Y2Sc2CSb2 (space group I4/mmm) | DFT (r2SCAN) | unit-cell edge length a: 4.491 angstrom | lattice parameter c: 15.69 angstrom
CrFeSi (110) surface (space group F-43m), 9.4 Å film | TM | computed band gap: 0.00 eV
Pt4Pd3Al (space group I4/mmm) | DFT (r2SCAN) | average DOS within approximately ±0.4 eV of the Fermi level: 0.914 states/eV per atom
ZrNi2Ga, film, in (110) orientation,, about 8 Å thick, with In for the outermost Ga | DFT (LDA) | work function Φ: 4.14 eV
MgZrRh (space group Pnma), substitutional palladium on the rhodium site, 1 in 8 | DFT (r2SCAN) | unit-cell edge length a: 5.659 angstrom | unit-cell parameter b: 4.733 angstrom | lattice parameter c: 8.198 angstrom | average distance from the impurity site to the 8 nearest atoms: 2.852 angstrom | volume change per atom: 0.735 %
CaMgZn2Al2 (space group P-3m1), neutral calcium-on-magnesium antisite defect, 36-atom cell, from the pure elements | DFT (PBEsol) | formation energy: -0.17 eV
La3Co (001) surface (space group Pnma), 6.5 Å film | DFT (r2SCAN) | avg. NN distance r_NN: 2.548 angstrom | vertical distance between the film's topmost and bottommost nuclei: 5.603 angstrom | separation of the closest pair of atoms: 2.198 angstrom
Li4Ba2Cd4Si3Ge (space group Cm) | PET-OMat-S (machine-learned potential) | polycrystalline shear wave velocity: 2.329 km s⁻¹ | Debye temperature derived from elastic moduli: 271.1 K
IrCo3Ni2 (space group P3m1) | hybrid DFT (HSE06) (remark: doubtful: it includes the strain energy of another functional's geometry) | formation energy from the elements: -0.03 eV/atom
L12 MnNi3 (space group Pm-3m), substitutional palladium on the manganese site, 1 in 8 | DFT (r2SCAN) | average DOS within approximately ±0.4 eV of the Fermi level: 0.704 states/eV per atom | spin polarisation near the Fermi level: -45.61 % | total magnetization of the cell: 42.26 μ_B | largest single-site spin moment (m_max): 3.666 μ_B
In2Si2O7 (space group C2/m), Cu substituting for Si, 1 in 6 | HISS | computed highest occupied to lowest unoccupied eigenvalue gap: 2.242 eV | total magnetization of the cell: 3 μ_B | largest single-site spin moment (m_max): 1.172 μ_B
Sn3Ge3Si (space group Cm) | DFT (PBEsol) | average DOS within approximately ±0.4 eV of the Fermi level: 0.116 states/eV per atom
Ba2SiS5 (space group Cm) | r²SCAN50 | computed band gap: 5.04 eV
ordered PtS0.2Se1.8 (space group P3m1), neutral selenium-site vacancy (site 9 of 9), 60-atom cell, from the pure elements | r²SCAN+D3(BJ) | formation energy: 2.09 eV
AuSnSb (space group P2_13) | hybrid DFT (HSE06) | average DOS within approximately ±0.4 eV of the Fermi level: 0.335 states/eV per atom
ordered MoSe0.5Te1.5 (space group C2/m) | rev-vdW-DF2 | V/N: 24.2 A^3/atom
In8P3As5 (space group Cm), Hg substituting for In (site 6 of 6), 1 in 16 | DFT (r2SCAN) | unit-cell edge length a: 14.83 angstrom | unit-cell parameter b: 8.467 angstrom | lattice parameter c: 7.407 angstrom | average distance from the impurity site to the 4 nearest atoms: 2.608 angstrom | volume change per atom: -0.195 %
Sc3Ir2CoSn3 (space group P-62m) | r²SCAN+rVV10 | average DOS within approximately ±0.4 eV of the Fermi level: 0.391 states/eV per atom | spin polarisation near the Fermi level: -12.80 % | largest single-site spin moment (m_max): 0.841 μ_B
CaMgGe (001) surface (space group P4/nmm), 14.6 Å film | r²SCAN+rVV10 (remark: doubtful: it includes the strain energy of another functional's geometry) | surface energy per unit area: 0.67 J/m²
Cd3In2O6 (space group R3m) | DFT (r2SCAN) | formation energy from the elements: -1.44 eV/atom
Zr6CuTe2 (10-10) surface (space group P-62m), 13.1 Å film | DFT (r2SCAN) | surface energy per unit area: 1.37 J/m²
CaFe2Ni3 (space group P6/mmm), neutral Ni vacancy, 36-atom cell, from the pure elements | DFT (PBEsol) | formation energy: 1.99 eV
MnCu2Al Heusler alloy (space group Fm-3m) | DFT (PBEsol) | average DOS within approximately ±0.2 eV of the Fermi level: 0.344 states/eV per atom | average v_F: 7.324 10⁵ m/s | spin polarisation near the Fermi level: -1.74 % | largest single-site spin moment (m_max): 3.357 μ_B [lab value: ordered moment = 4 μB (Heusler, for Mn)]
ordered Ba0.75Sr0.25O (space group Amm2) | MACE-MPA-0 (machine-learned potential) | V/N: 27.3 A^3/atom